First-principles data

Compound	Symmetry	Theory	Remark	Hole conductivity effective mass (directional harmonic mean) [m_0]
HfZn2SiO6	P21/c, no. 14	r2SCAN	doubtful	1.740
AlScBiN3	P3m1, no. 156	r2SCAN	doubtful: the gap is so narrow that the bands may be inverted	0.330